Relaxed structures from a DFT study of interstitial H near the interface of amorphous HfO2 on amorphous In2O3

They can include metastable forms and reference structures, such as a clean host or a free molecule. Learned potentials proposed many of the starting structures, and made any amorphous part.

A periodic cell (HHf40In52O158, net moment 1 μB), relaxed in HSE06:
251
Lattice="11 0 0 0 11 0 0 0 26.2338" pbc="T T T"
O 10.875 9.501 0.031
Hf 7.713 8.127 0.245
Hf 5.538 5.535 0.343
O 9.513 7.174 0.3
O 5.788 9.47 0.283
O 10.985 4.545 0.41
O 3.841 6.48 0.535
In 9.829 0.235 0.631
O 1.051 0.859 0.565
In 1.77 5.69 0.625
O 7.738 0.846 0.734
O 2.712 3.681 0.993
O 2.743 9.72 1.101
In 5.732 0.361 1.393
In 0.762 2.899 1.413
In 4.236 8.327 1.389
O 3.788 1.297 1.603
O 6.488 7.153 1.628
O 8.646 9.336 1.699
O 9.906 1.962 1.903
In 10.719 8.343 1.919
In 7.953 2.867 2.034
O 5.567 4.638 2.113
O 1.495 7.256 2.09
In 2.114 0.173 2.452
O 6.122 2.045 2.614
In 4.203 3.096 2.693
O 1.02 4.771 2.889
O 8.3 4.737 2.962
O 0.219 10.178 3.086
O 5.654 10.235 3.241
O 1.362 1.968 3.285
In 6.588 5.921 3.427
O 4.192 7.612 3.367
In 7.481 9.232 3.366
In 10.168 5.334 3.611
O 10.055 7.436 3.745
In 2.357 6.481 3.799
In 10.291 1.455 3.93
O 8.259 2.04 4.095
O 3.492 4.54 4.165
O 7.205 7.578 4.46
O 2.681 10.59 4.5
In 6.351 0.992 4.553
O 4.369 2.05 4.635
In 1.583 3.63 4.651
O 10.445 3.436 4.755
In 4.22 9.088 4.855
O 7.907 10.475 4.951
In 0.809 9.617 5.054
O 2.24 8.066 5.305
O 6.432 5.03 5.397
In 8.33 3.58 5.547
O 1.285 5.6 5.57
In 8.98 7.516 5.629
O 10.709 0.481 5.691
O 9.248 5.488 5.672
In 4.804 3.761 5.797
In 3.219 0.909 6.111
O 5.104 10.729 6.136
O 6.699 2.414 6.204
O 1.828 2.555 6.41
O 10.368 8.899 6.455
O 4.655 7.954 6.617
In 9.009 10.55 6.667
In 10.777 4.956 7.023
In 2.627 6.737 6.992
In 6.036 6.362 7.128
O 4.194 5.242 7.212
O 7.616 7.868 7.168
O 4.224 2.38 7.437
O 9.654 3.12 7.424
In 0.352 1.582 7.528
O 1.908 10.91 7.568
In 6.011 1.376 7.829
In 5.753 9.35 7.849
O 1.584 5.015 8.137
O 7.423 10.777 8.06
O 10.088 6.436 8.335
O 10.152 0.095 8.388
In 2.976 3.607 8.544
O 7.287 5.155 8.592
O 1.676 7.677 8.554
In 0.381 9.261 8.583
O 4.731 10.958 8.942
In 8.282 7.17 9.077
O 5.964 7.669 9.081
In 8.719 3.496 9.341
O 1.537 2.148 9.353
In 2.69 0.322 9.549
O 6.629 2.39 9.555
In 0.713 6.043 9.728
O 9.575 8.865 9.692
O 10.484 4.319 9.972
In 8.661 10.803 10.002
O 4.057 4.18 10.173
In 6.043 4.479 10.153
O 1.412 9.95 10.384
O 9.312 1.804 10.609
In 5.638 0.813 10.775
O 6.69 10.004 10.803
In 0.393 2.878 11.105
In 5.666 7.988 11.123
O 7.932 7.301 11.167
O 3.566 7.43 11.244
O 3.673 1.054 11.265
O 7.824 4.255 11.295
O 0.449 7.164 11.44
O 1.667 4.785 11.522
O 5.733 5.894 11.697
In 9.688 8.271 11.813
In 1.986 8.599 11.843
In 3.655 5.421 11.945
O 9.007 10.275 12.077
In 8.294 2.583 12.412
O 6.718 1.213 12.455
In 7.662 5.87 12.717
O 1.107 1.738 12.76
In 3.161 2.138 12.943
O 10.226 3.689 12.852
In 0.234 5.519 12.967
O 4.414 3.71 13.105
O 5.795 8.687 13.124
In 7.112 10.275 13.147
O 0.198 9.025 13.305
O 9.493 6.779 13.4
O 3.104 9.071 13.531
In 10.204 10.794 13.686
O 9.275 1.601 14.008
O 7.193 3.453 14.17
O 3.976 6.109 14.155
O 1.503 4.096 14.283
Hf 0.164 2.673 14.542
O 3.687 0.983 14.571
O 6.7 6.002 14.55
O 8.798 9.371 14.636
Hf 4.521 8.119 14.685
Hf 5.404 4.307 14.786
O 0.795 6.503 14.757
In 2.244 10.44 14.784
O 6.902 0.34 15.118
O 0.526 0.568 15.128
Hf 10.457 7.986 15.151
Hf 2.441 5.529 15.519
Hf 7.952 2.2 15.613
O 9.685 3.606 15.66
O 6.268 8.464 15.709
O 1.183 8.896 15.739
O 3.591 3.867 15.915
O 3.869 9.76 16.054
Hf 4.932 0.626 16.187
O 5.908 2.581 16.261
O 9.189 6.508 16.264
O 3.348 7.233 16.318
Hf 7.115 6.829 16.441
Hf 8.05 10.038 16.48
O 9.16 0.781 16.56
O 0.929 2.47 16.575
O 5.724 5.291 16.669
O 9.977 9.242 16.887
Hf 9.383 4.722 17.278
Hf 0.112 0.826 17.398
O 1.777 5.087 17.382
Hf 2.271 8.566 17.381
O 8.043 3.208 17.48
H 5.257 7.396 17.538
O 6.254 10.72 17.468
O 3.651 1.163 17.611
Hf 2.584 3.151 17.636
O 7.75 8.363 17.775
O 1.479 10.433 17.914
Hf 6.25 3.96 18.006
O 0.677 7.504 18.13
O 7.627 5.601 18.251
O 4.409 3.426 18.564
O 10.622 4.462 18.766
Hf 9.924 8.612 18.834
O 8.497 10.365 18.811
O 1.508 1.707 18.942
O 10.091 1.567 19.033
Hf 6.579 9.696 19.133
O 3.194 9.069 19.193
Hf 2.928 0.173 19.38
Hf 1.216 5.841 19.358
O 5.841 7.889 19.491
O 2.142 3.915 19.636
O 3.143 6.311 19.584
O 9.04 7.191 19.908
O 4.98 10.758 19.91
Hf 0.248 2.944 20.13
O 6.134 4.455 20.089
Hf 7.139 6.388 20.23
O 10.493 9.901 20.267
Hf 8.964 0.584 20.432
Hf 4.097 3.663 20.532
Hf 4.013 7.693 20.549
O 7.224 1.793 20.614
O 0.481 7.435 20.64
O 3.659 1.702 20.805
O 7.206 10.244 21.061
O 0.285 4.91 21.172
O 1.93 10.742 21.215
O 9.614 2.454 21.341
O 8.427 5.127 21.301
Hf 5.644 0.772 21.549
O 5.457 6.624 21.525
Hf 7.439 3.486 21.848
Hf 9.903 6.525 21.848
Hf 0.837 9.096 21.751
O 1.107 2.469 21.99
O 3.203 4.709 21.983
O 7.795 7.569 22.02
O 5.38 2.842 22.149
O 2.763 8.075 22.07
O 9.334 0.101 22.382
O 10.003 8.504 22.655
O 4.268 10.925 22.735
Hf 2.498 1.072 22.809
Hf 8.044 9.543 22.895
Hf 1.327 4.443 23.007
O 6.453 4.779 23.208
O 0.672 6.454 23.177
Hf 10.248 1.765 23.28
Hf 6.454 6.804 23.388
O 6.788 0.305 23.521
O 8.225 2.75 23.507
Hf 4.43 4.401 23.633
O 6.144 8.836 23.629
O 0.842 0.58 23.814
O 3.014 2.817 23.821
O 9.259 6.247 23.926
O 1.127 9.016 23.852
O 10.772 3.63 23.995
O 4.545 6.439 23.996
Hf 2.593 7.299 24.036
O 2.501 5.214 24.489
Hf 5.02 10.299 24.549
Hf 10.457 7.856 24.711
O 8.563 8.988 24.809
O 3.157 0.453 24.87
O 3.49 8.93 24.924
O 9.381 1.096 25.015
Hf 7.456 1.743 25.103
In 9.427 4.691 25.31
O 6.876 6.563 25.417
O 4.983 3.904 25.528
Hf 1.761 10.143 25.537
O 5.501 1.126 25.588
O 1.238 7.301 25.613
In 3.569 2.257 25.885
O 7.892 3.546 26.176

A periodic cell (HHf40In52O158, charge -1), relaxed in HSE06:
251
Lattice="11 0 0 0 11 0 0 0 26.2338" pbc="T T T"
O 10.883 9.514 0.072
O 9.514 7.193 0.332
Hf 7.712 8.163 0.273
O 5.806 9.485 0.305
O 0.007 4.547 0.415
Hf 5.563 5.517 0.366
In 9.838 0.255 0.611
O 1.076 0.841 0.588
In 1.79 5.696 0.594
O 3.872 6.471 0.572
O 7.745 0.868 0.736
O 2.725 3.679 1.009
O 2.78 9.676 1.153
In 5.744 0.358 1.412
In 4.313 8.31 1.44
In 0.777 2.905 1.451
O 3.788 1.277 1.622
O 6.502 7.167 1.676
O 8.65 9.343 1.739
O 9.93 1.95 1.908
In 7.969 2.837 2.047
In 10.708 8.327 1.963
O 5.577 4.624 2.133
O 1.465 7.201 2.114
In 2.136 0.139 2.49
O 6.125 2.034 2.634
In 4.208 3.074 2.708
O 1.018 4.699 2.9
O 8.312 4.686 3.013
O 0.241 10.138 3.136
O 5.679 10.188 3.237
O 1.372 1.919 3.306
O 4.212 7.562 3.399
In 7.502 9.167 3.411
In 6.603 5.887 3.454
In 10.191 5.297 3.652
In 2.369 6.424 3.794
O 10.019 7.394 3.766
In 10.308 1.373 3.933
O 8.274 1.944 4.072
O 3.488 4.504 4.182
In 6.352 0.927 4.545
O 7.203 7.527 4.522
O 2.706 10.517 4.515
O 4.351 2.002 4.63
In 1.584 3.571 4.674
O 10.444 3.364 4.753
In 4.243 9.024 4.9
O 7.911 10.413 4.992
In 0.84 9.56 5.115
O 2.267 7.992 5.316
O 6.434 4.963 5.395
In 8.33 3.501 5.511
O 1.234 5.545 5.542
O 10.71 0.397 5.703
O 9.242 5.409 5.69
In 8.991 7.435 5.69
In 4.809 3.695 5.806
In 3.231 0.844 6.119
O 5.134 10.694 6.129
O 6.692 2.353 6.171
O 1.819 2.461 6.409
O 10.382 8.813 6.484
O 4.694 7.905 6.654
In 9.024 10.46 6.702
In 10.75 4.815 7.04
In 2.619 6.626 6.965
In 6.05 6.282 7.127
O 4.208 5.185 7.201
O 7.617 7.797 7.225
O 4.236 2.312 7.432
O 9.614 2.971 7.362
In 0.372 1.449 7.53
O 1.93 10.79 7.536
In 6.011 1.258 7.761
In 5.796 9.236 7.918
O 1.612 4.885 8.06
O 7.433 10.687 8.084
O 10.074 6.352 8.314
O 10.181 10.967 8.421
O 1.676 7.554 8.517
In 2.979 3.485 8.581
O 7.289 5.079 8.556
In 0.358 9.111 8.662
O 4.733 10.851 8.904
In 8.269 7.039 9.133
O 5.984 7.563 9.167
O 1.578 1.977 9.325
In 8.711 3.329 9.286
O 6.654 2.304 9.472
In 2.69 0.113 9.559
In 0.732 5.912 9.651
O 9.515 8.775 9.738
O 10.542 4.104 9.771
In 6.086 4.411 10.142
In 8.634 10.679 10.058
O 4.116 4.064 10.162
O 1.451 9.739 10.423
O 9.305 1.637 10.582
In 5.644 0.772 10.687
O 6.659 9.946 10.815
In 0.437 2.714 11.017
O 3.694 0.98 11.198
O 7.892 4.147 11.203
O 7.932 7.147 11.248
In 5.682 7.861 11.22
O 1.715 4.655 11.302
O 0.348 7.051 11.295
O 3.573 7.323 11.34
O 5.763 5.755 11.743
In 9.649 8.169 11.844
In 3.662 5.31 11.928
In 1.918 8.366 12.037
O 8.879 10.136 12.246
In 8.332 2.472 12.348
O 6.633 1.242 12.411
O 1.213 1.673 12.721
O 10.289 3.539 12.672
In 0.322 5.364 12.757
In 7.696 5.65 12.796
In 3.256 2.034 12.899
O 4.388 3.676 13.131
In 6.961 10.321 13.141
O 5.801 8.636 13.193
O 0.141 8.955 13.227
O 9.598 6.545 13.404
O 3.133 9.133 13.564
O 1.386 6.766 13.901
In 10.105 10.609 13.896
O 9.3 1.52 13.956
O 7.223 3.574 14.007
O 1.503 4.08 14.152
O 4.07 6.052 14.206
Hf 0.231 2.584 14.434
O 3.737 0.949 14.579
O 6.749 6.04 14.604
Hf 4.476 8.073 14.74
Hf 5.383 4.397 14.796
In 2.231 10.428 14.838
Hf 10.674 7.565 14.976
O 9.059 9.175 15.043
O 6.977 0.317 15.099
O 0.537 0.559 15.152
O 9.724 3.635 15.329
Hf 2.351 5.542 15.405
Hf 7.994 2.365 15.526
O 1.048 8.826 15.763
O 3.528 3.919 15.904
O 6.06 8.404 15.901
O 0.391 5.868 16.005
O 3.804 9.776 16.129
Hf 4.992 0.658 16.176
O 5.965 2.631 16.198
O 9.093 6.593 16.226
O 3.22 7.216 16.302
O 0.917 2.609 16.548
Hf 7.112 6.885 16.506
O 9.147 1.049 16.571
Hf 8.217 10.211 16.619
O 5.666 5.358 16.675
Hf 9.855 4.854 16.874
O 8.145 3.607 17.229
Hf 0.104 0.833 17.438
Hf 2.261 8.62 17.372
O 10.197 9.942 17.364
H 2.077 5.1 17.465
O 6.269 10.75 17.454
O 3.732 1.28 17.606
Hf 2.658 3.128 17.621
O 7.951 8.501 17.787
O 1.677 10.558 17.807
Hf 6.347 4.118 18.017
O 0.666 7.588 18.248
O 7.389 5.862 18.362
O 4.462 3.561 18.546
O 10.758 4.586 18.674
O 1.516 1.745 18.941
Hf 9.97 8.714 18.935
O 8.364 10.574 18.915
O 10.095 1.645 19.068
O 3.176 9.113 19.209
Hf 6.547 9.772 19.156
Hf 2.944 0.219 19.363
Hf 1.182 5.951 19.483
O 5.825 7.955 19.457
O 2.153 3.987 19.588
O 3.124 6.369 19.622
O 4.968 10.838 19.908
O 9.01 7.306 20.015
Hf 0.253 3.035 20.085
O 6.156 4.488 20.167
Hf 7.116 6.477 20.272
O 10.475 10.004 20.364
Hf 8.94 0.698 20.478
Hf 4.107 3.741 20.511
Hf 4.009 7.771 20.548
O 7.204 1.873 20.657
O 0.459 7.535 20.725
O 3.678 1.784 20.79
O 7.128 10.292 21.139
O 0.278 4.997 21.176
O 1.957 10.802 21.202
O 9.614 2.563 21.354
O 8.425 5.21 21.356
Hf 5.627 0.843 21.566
O 5.443 6.732 21.557
Hf 0.843 9.198 21.824
Hf 7.419 3.576 21.871
Hf 9.86 6.624 21.904
O 1.117 2.56 21.961
O 3.194 4.76 21.992
O 7.795 7.649 22.123
O 2.762 8.149 22.088
O 5.359 2.904 22.204
O 9.275 0.198 22.427
O 10.002 8.595 22.728
Hf 2.479 1.141 22.796
O 4.26 10.992 22.756
Hf 8.024 9.617 22.942
Hf 1.319 4.5 23.014
O 6.436 4.853 23.234
O 0.676 6.512 23.206
Hf 10.233 1.845 23.276
Hf 6.42 6.873 23.427
O 8.205 2.822 23.537
O 6.774 0.369 23.582
Hf 4.42 4.431 23.639
O 0.808 0.625 23.727
O 6.132 8.898 23.688
O 2.995 2.857 23.844
O 1.144 9.07 23.9
O 10.767 3.697 24.001
O 9.274 6.305 23.983
O 4.517 6.477 24.01
Hf 2.591 7.343 24.041
O 2.484 5.251 24.518
Hf 5.005 10.355 24.568
Hf 10.46 7.91 24.755
O 3.118 0.474 24.887
O 3.51 8.955 24.948
O 8.563 9.055 24.87
O 9.39 1.182 25.035
Hf 7.447 1.79 25.115
In 9.427 4.732 25.346
O 6.864 6.603 25.449
O 4.982 3.921 25.53
O 5.484 1.161 25.629
O 1.262 7.362 25.645
Hf 1.799 10.121 25.617
In 3.561 2.266 25.9
O 7.872 3.602 26.214

A periodic cell (HHf40In52O158, charge -1), relaxed in HSE06:
251
Lattice="11 0 0 0 11 0 0 0 26.2338" pbc="T T T"
O 7.832 3.66 0.004
O 10.877 9.538 0.005
Hf 7.712 8.155 0.24
O 9.525 7.215 0.294
O 5.762 9.471 0.327
O 0.007 4.583 0.417
Hf 5.656 5.494 0.379
In 1.827 5.704 0.47
O 3.94 6.434 0.502
In 9.827 0.269 0.626
O 1.039 0.888 0.574
O 7.724 0.896 0.754
O 2.711 3.706 1
O 2.718 9.736 1.069
In 4.166 8.307 1.322
In 5.712 0.362 1.422
In 0.762 2.945 1.452
O 3.766 1.307 1.624
O 6.611 7.085 1.632
O 8.659 9.379 1.681
O 9.909 1.989 1.915
In 10.742 8.323 1.89
O 1.534 7.219 2.009
In 7.942 2.863 2.068
O 5.585 4.617 2.159
In 2.095 0.178 2.44
O 6.107 2.039 2.641
In 4.189 3.1 2.71
O 1.01 4.755 2.936
O 8.296 4.693 3.078
O 0.239 10.14 3.08
O 1.357 1.965 3.311
O 4.206 7.6 3.302
O 5.677 10.227 3.261
In 7.517 9.233 3.356
In 6.589 5.926 3.456
In 10.177 5.329 3.665
In 2.362 6.449 3.749
O 10.061 7.427 3.723
In 10.291 1.441 3.94
O 8.263 1.996 4.094
O 3.476 4.551 4.178
O 7.214 7.593 4.463
O 2.704 10.565 4.473
In 6.359 0.97 4.552
O 4.343 2.06 4.631
In 1.569 3.626 4.692
O 10.428 3.411 4.781
In 4.244 9.068 4.804
O 7.945 10.451 4.952
In 0.839 9.598 5.059
O 2.253 8.019 5.256
O 6.412 5.045 5.407
In 8.327 3.581 5.521
O 1.236 5.583 5.598
In 8.985 7.511 5.623
O 10.731 0.453 5.689
O 9.254 5.485 5.721
In 4.803 3.757 5.802
In 3.228 0.904 6.081
O 5.143 10.754 6.101
O 6.691 2.432 6.164
O 1.829 2.563 6.449
O 10.394 8.86 6.452
O 4.679 7.963 6.559
In 9.039 10.518 6.673
In 2.582 6.691 6.972
In 10.755 4.919 7.099
In 6.006 6.355 7.13
O 4.162 5.234 7.207
O 7.625 7.859 7.168
O 4.241 2.365 7.423
O 9.643 3.063 7.433
In 0.367 1.536 7.548
O 1.946 10.902 7.49
In 6.027 1.329 7.755
In 5.79 9.331 7.801
O 7.451 10.752 8.035
O 1.565 4.987 8.187
O 10.187 0.026 8.399
O 10.095 6.408 8.411
In 2.947 3.557 8.516
O 7.241 5.13 8.546
O 1.661 7.611 8.546
In 0.365 9.18 8.611
O 4.776 10.927 8.886
O 5.913 7.656 9.04
In 8.254 7.102 9.053
O 1.557 2.086 9.368
In 8.724 3.38 9.363
In 2.737 0.263 9.477
O 6.647 2.355 9.472
O 9.561 8.813 9.736
In 0.712 6.01 9.816
O 10.498 4.221 9.948
In 6.019 4.412 10.094
In 8.7 10.724 10.056
O 4.032 4.062 10.175
O 1.509 9.867 10.271
O 9.302 1.68 10.638
In 5.696 0.821 10.699
O 6.753 10.029 10.791
O 7.814 7.195 11.086
In 5.677 7.894 11.095
O 3.733 0.894 11.226
In 0.462 2.872 11.157
O 7.794 4.137 11.231
O 3.585 7.349 11.171
O 0.444 7.204 11.528
O 1.603 4.805 11.551
O 5.685 5.772 11.677
In 9.572 8.099 11.818
In 2.085 8.592 11.829
In 3.615 5.323 11.931
O 8.992 10.048 12.277
O 6.688 1.256 12.449
In 8.36 2.537 12.434
In 7.547 5.702 12.722
O 1.218 1.793 12.814
In 3.271 1.931 12.92
O 10.235 3.579 12.852
O 4.41 3.574 13.112
In 0.142 5.492 13.085
O 5.975 8.578 13.083
In 7.039 10.315 13.099
O 9.349 6.549 13.208
O 0.817 9.554 13.182
O 3.339 8.769 13.597
In 10.233 10.595 13.873
O 9.315 1.465 14.012
O 3.882 5.939 14.061
O 7.236 3.574 14.156
O 1.357 4.168 14.37
O 3.712 0.736 14.514
O 6.408 6.138 14.507
Hf 0.214 2.548 14.589
Hf 4.761 7.821 14.627
In 2.224 10.145 14.676
Hf 5.324 4.267 14.788
O 0.666 6.608 14.856
O 9.204 9.152 15.02
O 6.99 0.212 15.096
O 0.592 0.454 15.265
Hf 2.364 5.599 15.497
Hf 7.968 2.136 15.571
O 9.678 3.433 15.657
O 3.545 3.901 15.917
O 6.334 8.413 15.863
O 9.059 6.121 15.975
Hf 10.475 7.828 15.997
O 1.306 8.753 16.083
O 3.941 9.726 16.142
Hf 4.909 0.58 16.165
O 5.887 2.525 16.163
O 3.538 7.149 16.261
Hf 7.19 6.744 16.437
O 9.135 0.795 16.615
O 0.947 2.414 16.605
Hf 8.116 10.031 16.636
O 5.754 5.235 16.686
Hf 9.369 4.586 17.245
O 1.676 5.098 17.321
O 10.275 9.712 17.329
O 8.411 8.13 17.417
Hf 2.775 8.666 17.422
Hf 0.197 0.625 17.46
O 3.603 1.187 17.516
O 7.996 3.116 17.465
O 6.244 10.662 17.461
Hf 2.552 3.187 17.6
O 10.838 7.046 17.898
Hf 6.239 3.9 18.011
O 1.695 10.319 18.208
O 7.662 5.536 18.254
O 4.407 3.331 18.582
O 10.571 4.331 18.77
O 2.514 7.216 18.94
O 8.226 10.182 18.946
O 1.555 1.763 18.984
Hf 9.867 8.608 19.013
O 10.126 1.458 19.065
Hf 1.001 5.88 19.192
O 5.968 7.793 19.214
O 3.954 9.326 19.205
Hf 6.184 9.818 19.256
Hf 3.013 0.356 19.452
O 2.14 4.094 19.588
H 4.135 5.702 19.718
O 5.078 0.39 19.829
O 8.865 7.252 20.035
Hf 0.238 2.939 20.131
O 6.196 4.386 20.103
Hf 7.086 6.363 20.195
Hf 3.991 7.533 20.312
Hf 8.911 0.578 20.428
O 10.412 10.01 20.391
Hf 4.095 3.815 20.508
O 0.3 7.569 20.451
O 7.253 1.832 20.732
O 3.51 1.867 20.98
O 0.231 4.985 21.13
O 6.95 10.239 21.174
O 1.961 10.75 21.209
O 9.609 2.484 21.333
O 8.417 5.174 21.352
O 5.475 6.773 21.465
Hf 5.628 0.935 21.669
Hf 0.834 9.135 21.7
O 2.745 8.014 21.835
Hf 7.442 3.549 21.884
Hf 9.834 6.596 21.86
O 1.067 2.544 22.016
O 3.165 4.808 21.995
O 5.366 2.949 22.209
O 7.791 7.624 22.158
O 9.204 0.186 22.408
O 9.997 8.578 22.667
O 4.248 10.959 22.748
Hf 2.477 1.138 22.804
Hf 7.991 9.591 22.929
Hf 1.28 4.516 22.95
O 0.708 6.569 23.047
O 6.414 4.874 23.21
Hf 10.216 1.823 23.279
Hf 6.367 6.89 23.382
O 6.749 0.399 23.613
O 8.21 2.844 23.567
Hf 4.397 4.445 23.642
O 6.128 8.907 23.725
O 0.793 0.631 23.797
O 3.004 2.864 23.842
O 1.172 9.086 23.766
O 4.457 6.503 23.893
Hf 2.568 7.36 23.905
O 10.753 3.697 23.987
O 9.355 6.287 23.963
O 2.432 5.277 24.489
Hf 4.989 10.359 24.575
Hf 10.452 7.934 24.69
O 8.572 9.059 24.834
O 3.127 0.5 24.874
O 3.474 8.96 24.887
O 9.361 1.184 25.046
Hf 7.428 1.804 25.138
In 9.431 4.728 25.338
O 6.863 6.615 25.387
O 4.985 3.934 25.521
O 1.254 7.381 25.54
Hf 1.749 10.167 25.507
O 5.467 1.168 25.652
In 3.553 2.287 25.9

A periodic cell (Hf40In52O158), relaxed in r2SCAN:
250
Lattice="11 0 0 0 11 0 0 0 26.2338" pbc="T T T"
O 10.888 9.503 0.068
Hf 5.588 5.46 0.341
O 9.514 7.173 0.305
Hf 7.707 8.19 0.252
O 5.849 9.49 0.268
O 0.001 4.583 0.422
In 9.825 0.253 0.59
O 1.09 0.806 0.578
In 1.81 5.72 0.614
O 3.912 6.451 0.573
O 7.727 0.897 0.717
O 2.726 3.685 0.998
O 2.851 9.636 1.192
In 5.736 0.341 1.399
In 0.776 2.912 1.439
In 4.412 8.275 1.487
O 3.779 1.261 1.602
O 6.524 7.226 1.714
O 8.672 9.373 1.706
O 9.927 1.97 1.87
In 7.947 2.843 2.046
In 10.704 8.341 1.971
O 5.584 4.599 2.119
O 1.475 7.234 2.138
In 2.156 0.125 2.502
O 6.106 2.01 2.637
In 4.194 3.05 2.71
O 1.031 4.716 2.894
O 8.256 4.672 3.081
O 0.236 10.16 3.147
O 5.656 10.105 3.204
O 1.386 1.918 3.293
O 4.287 7.428 3.438
In 7.518 9.092 3.38
In 6.497 5.908 3.485
In 10.174 5.302 3.631
O 9.932 7.411 3.736
In 2.374 6.396 3.804
In 10.308 1.329 3.894
O 8.272 1.891 4.039
O 3.501 4.469 4.198
In 6.359 0.876 4.534
O 2.738 10.488 4.503
O 4.353 1.944 4.63
O 7.131 7.526 4.589
O 10.43 3.348 4.71
In 1.572 3.554 4.679
In 4.283 8.973 4.89
O 7.919 10.362 4.967
In 0.868 9.565 5.144
O 2.284 7.981 5.308
In 8.32 3.502 5.446
O 6.424 4.934 5.408
O 1.232 5.539 5.543
O 10.717 0.399 5.7
O 9.245 5.412 5.688
In 8.969 7.44 5.701
In 4.811 3.642 5.818
In 3.24 0.803 6.124
O 5.161 10.633 6.137
O 6.708 2.322 6.156
O 1.845 2.457 6.423
O 10.392 8.8 6.496
O 4.667 7.836 6.67
In 9.024 10.463 6.687
In 10.751 4.819 7.038
In 2.655 6.615 6.972
In 6.06 6.243 7.133
O 7.604 7.809 7.249
O 9.627 2.959 7.342
O 4.221 5.113 7.26
O 4.247 2.252 7.448
In 0.362 1.456 7.521
O 1.911 10.741 7.507
In 6.036 1.228 7.758
In 5.797 9.197 7.912
O 1.625 4.879 8.056
O 7.442 10.662 8.1
O 10.092 6.385 8.307
O 10.177 10.965 8.421
O 1.722 7.56 8.537
In 2.995 3.471 8.575
O 7.316 5.058 8.55
In 0.341 9.081 8.632
O 4.73 10.817 8.909
In 8.272 7.032 9.149
O 5.976 7.516 9.18
O 1.582 1.954 9.319
In 8.718 3.333 9.258
In 2.679 0.077 9.54
O 6.677 2.288 9.473
In 0.76 5.919 9.642
O 9.505 8.766 9.743
O 10.548 4.118 9.776
In 8.643 10.686 10.039
In 6.087 4.394 10.132
O 4.125 3.948 10.223
O 1.399 9.743 10.428
O 9.332 1.643 10.579
In 5.622 0.771 10.68
O 6.647 9.935 10.846
In 0.418 2.669 10.998
O 3.666 0.911 11.226
O 7.907 4.158 11.192
In 5.674 7.855 11.229
O 1.723 4.637 11.296
O 0.341 7.055 11.291
O 7.918 7.161 11.275
O 3.562 7.311 11.32
O 5.757 5.731 11.755
In 3.666 5.29 11.92
In 9.649 8.187 11.851
In 1.921 8.383 12.017
O 8.893 10.169 12.234
In 8.327 2.471 12.331
O 6.601 1.273 12.418
O 1.182 1.637 12.738
O 10.28 3.52 12.672
In 0.278 5.352 12.697
In 7.705 5.644 12.796
In 3.237 2.033 12.883
In 6.957 10.327 13.108
O 4.345 3.686 13.234
O 5.813 8.62 13.219
O 0.152 8.96 13.251
O 9.603 6.543 13.425
O 3.138 9.104 13.584
O 1.334 6.767 13.872
In 10.116 10.63 13.887
O 9.284 1.533 13.968
O 7.23 3.612 14.005
O 1.505 4.078 14.125
O 4.101 6.101 14.18
Hf 0.232 2.589 14.439
O 3.703 0.971 14.599
O 6.764 6.064 14.622
Hf 5.429 4.428 14.815
Hf 4.521 8.103 14.77
In 2.222 10.415 14.847
Hf 10.675 7.574 14.993
O 9.07 9.157 15.031
O 6.956 0.316 15.086
O 0.53 0.567 15.187
O 9.733 3.662 15.324
Hf 2.359 5.609 15.258
Hf 7.997 2.375 15.524
O 1.062 8.799 15.781
O 6.126 8.438 15.928
Hf 5.016 0.632 16.134
O 3.407 4.066 16.071
O 3.84 9.768 16.119
O 5.937 2.66 16.155
O 0.543 5.847 16.181
O 9.154 6.582 16.216
O 3.224 7.189 16.33
Hf 7.157 6.89 16.518
O 9.125 1.042 16.565
O 0.903 2.627 16.579
Hf 8.202 10.196 16.601
O 5.68 5.376 16.698
Hf 9.889 4.847 16.898
O 8.159 3.59 17.235
O 10.197 9.942 17.332
Hf 0.092 0.822 17.439
Hf 2.264 8.588 17.41
O 6.278 10.771 17.459
O 3.727 1.242 17.583
Hf 2.705 2.991 17.623
O 7.98 8.492 17.791
O 1.681 10.543 17.796
Hf 6.372 4.12 18.032
O 0.645 7.635 18.312
O 7.453 5.856 18.357
O 4.508 3.488 18.545
O 10.741 4.651 18.718
Hf 9.934 8.774 18.944
O 8.377 10.561 18.913
O 1.508 1.715 18.975
O 10.074 1.689 19.041
O 3.208 9.118 19.209
Hf 6.535 9.786 19.164
Hf 2.941 0.193 19.38
O 2.146 4.066 19.409
O 5.825 7.96 19.435
Hf 1.105 6.037 19.586
O 3.062 6.425 19.56
O 4.968 10.869 19.896
O 9.05 7.309 20.014
Hf 0.254 3.057 20.064
O 6.147 4.528 20.153
Hf 7.133 6.501 20.259
O 10.472 10.054 20.378
Hf 8.924 0.735 20.463
Hf 4.112 3.753 20.492
O 7.189 1.905 20.62
Hf 4.008 7.759 20.555
O 3.656 1.807 20.777
O 0.474 7.574 20.827
O 7.114 10.316 21.129
O 0.267 5.025 21.214
O 1.983 10.801 21.181
O 9.604 2.607 21.333
O 8.419 5.237 21.363
O 5.454 6.731 21.547
Hf 5.622 0.866 21.562
O 1.132 2.611 21.918
Hf 7.419 3.597 21.859
O 3.168 4.785 21.95
Hf 9.835 6.662 21.943
Hf 0.835 9.267 21.874
O 7.793 7.692 22.086
O 2.772 8.155 22.095
O 5.344 2.931 22.18
O 9.225 0.246 22.411
O 4.25 0.003 22.737
Hf 2.467 1.158 22.775
O 9.991 8.647 22.756
Hf 8.017 9.649 22.944
Hf 1.302 4.51 23.039
O 6.437 4.856 23.237
Hf 10.207 1.874 23.259
O 0.613 6.514 23.292
Hf 6.462 6.872 23.427
O 8.182 2.841 23.524
O 6.759 0.396 23.565
O 0.752 0.601 23.575
Hf 4.411 4.453 23.613
O 6.137 8.903 23.676
O 2.961 2.876 23.829
O 1.17 9.08 23.918
O 10.744 3.717 24.013
O 9.175 6.353 23.966
O 4.539 6.489 23.986
Hf 2.618 7.355 24.046
O 2.497 5.272 24.516
Hf 5.001 10.359 24.548
Hf 10.473 7.925 24.765
O 3.061 0.45 24.857
O 8.568 9.1 24.876
O 9.372 1.212 25.02
O 3.553 8.937 24.958
Hf 7.418 1.821 25.107
In 9.399 4.8 25.375
O 4.969 3.902 25.493
O 6.858 6.614 25.464
O 5.454 1.163 25.608
O 1.308 7.42 25.675
Hf 1.839 10.051 25.688
In 3.527 2.248 25.881
O 7.809 3.66 26.212
